With rigid-ion Morse (force field), we obtain for GeSi2O6 in C2 (-2.4% uniaxial strain parallel to [001]) a ΔE vs. the undeformed cell of 1.944 meV/atom and a longitudinal stress in uniaxial tension (+) or compression (−) of -1.872 GPa.

With PBE0@PBE, we obtain for PtS in P42/mmc a calculated minimum direct band gap of 2.415 eV. Measurements on it find an optical gap of 0.8 eV (300 K, direct).